Computed values

TaNbW6 (space group Imm2), (010) surface, 6.7 Å film by r2SCAN -> electron work function 4.85 eV
(0001) NbNi$_{3}$ surface (space group P6$_{3}$/mmc, #194), 8.5 Å thick film by PBEsol -> electron work function 4.93 eV
(001) HfGe surface (space group Fm$\bar{3}$m, #225), 5.4 Å thick film by optB88-vdW -> electron work function 4.68 eV
(110) MgAg$_{2}$Cu surface (space group Fm$\bar{3}$m, #225), 8.9 Å thick film by HSE06 (remark: doubtful: the k-mesh, or the interpolation on it, may be too coarse) -> electron work function 4.03 eV
HfTa$_{2}$TiSe$_{8}$, I incorporated on the Se sublattice (site 1 of 8) in a sheet, substitution level 1/32 by HISS (remark: doubtful) -> electron work function 5.33 eV
(10$\bar{1}$0) Ni$_{2}$Zn$_{2}$Ge surface (space group P$\bar{3}$m1, #164), 3.4 Å thick film by BEEF-vdW -> electron work function 4.58 eV
TiRhGe, film with its surfaces parallel to the (11$\bar{2}$0) planes, about 9 Å thick, orientation given in the ordered crystal's axes, with copper in place of the outermost rhodium by HSE06 -> electron work function 4.34 eV
(110) FeCoAl$_{2}$ surface (space group Fm$\bar{3}$m, #225), 6.0 Å thick film by HISS (remark: doubtful) -> electron work function 4.36 eV
(110) Ca$_{2}$Au$_{3}$Al$_{4}$Si$_{2}$ surface (space group Cmmm, #65), 8.1 Å thick film by vdW-DF-cx -> electron work function 3.89 eV
(100) Sc$_{5}$Co surface (space group C2/m, #12), 20.3 Å thick film by HSE06 -> electron work function 3.16 eV
BaMgIn$_{3}$, film with its surfaces parallel to the (100) planes, thickness ≈ 7 Å, Tl substituted for the outermost In by optPBE-vdW -> electron work function 3.85 eV
(110) NiCuAl$_{2}$ surface (space group P4/mmm, #123), 6.1 Å thick film by SCAN+rVV10 (remark: doubtful) -> electron work function 4.83 eV
(10$\bar{1}$0) Ti$_{2}$Ru$_{3}$Ga surface (space group P$\bar{3}$m1, #164), 7.4 Å thick film by MS-B86bl -> electron work function 3.94 eV
ScHfZn2 (space group Fm-3m), (110) surface, 6.9 Å film by r2SCAN -> electron work function 4.15 eV
LaPdZnGa2 (space group I-4m2), (100) surface, 4.3 Å film by HSE06 -> electron work function 3.81 eV
(001) Y$_{2}$CuTe surface (space group Cmcm, #63), 8.7 Å thick film by r2SCAN+SOC -> electron work function 3.17 eV
YFe$_{4}$Ge$_{2}$, film with its surfaces parallel to the (100) planes, thickness ≈ 7 Å, Sn substituted for the outermost Ge by HSE06 (remark: doubtful) -> electron work function 4.66 eV
(110) full-Heusler TiRu$_{2}$Si surface, 18.9 Å thick film by LDA -> electron work function 4.68 eV
(10$\bar{1}$0) Zr$_{3}$PdAu$_{2}$Zn$_{3}$ surface (space group P$\bar{6}$2m, #189), 12.9 Å thick film by HSE06 -> electron work function 4.12 eV
Ta2Mn (space group I4/mmm), (001) surface, 19.3 Å film by r2SCAN+rVV10 -> electron work function 4.50 eV
(110) VPtGa surface (space group I4mm, #107), 9.8 Å thick film by r2SCAN+SOC -> electron work function 4.50 eV
TaNi$_{2}$Te$_{3}$, Mn incorporated on the Ni sublattice (9-fold site) in a sheet, substitution level 1/12 by WC (remark: doubtful: the result may have an error that comes from the set-up or the analysis) -> electron work function 4.52 eV
(0001) Cu$_{2}$HfP$_{2}$ surface (space group P$\bar{3}$m1, #164), 12.1 Å thick film by HSE06 -> electron work function 4.33 eV
(110) Sc$_{2}$NbZn surface (space group P4/mmm, #123), 6.5 Å thick film by BLYP -> electron work function 2.45 eV
(110) Ti$_{5}$MoZn$_{4}$ surface (space group P4/mmm, #123), 4.5 Å thick film by PBEsol -> electron work function 4.40 eV
(010) NbMo$_{5}$ surface (space group C2/m, #12), 8.9 Å thick film by WC -> electron work function 4.22 eV
Sc4InC2S (space group P-6m2), (11-20) surface, 8.4 Å film by vdW-DF3-opt1 -> electron work function 3.50 eV
BaNi3 (space group R-3m), (10-10) surface, 11.7 Å film by PBEsol -> electron work function 3.30 eV
TiPSe, film with its surfaces parallel to the (001) planes, about 12 Å thick, orientation given in the ordered crystal's axes, with tellurium in place of the outermost selenium by LDA -> electron work function 5.03 eV
(110) CoPt$_{4}$ surface (space group I4/m, #87), 4.3 Å thick film by HSE06 (remark: doubtful) -> electron work function 5.14 eV
(010) La$_{2}$PtPd$_{2}$ surface (space group Immm, #71), 13.3 Å thick film by vdW-DF3-opt2 -> electron work function 3.82 eV
Sc3IrGa2Al3, (10-10) film, about 12 Å thick (on the ordered crystal's own axes), with In for the outermost Ga by HSE06 -> electron work function 3.83 eV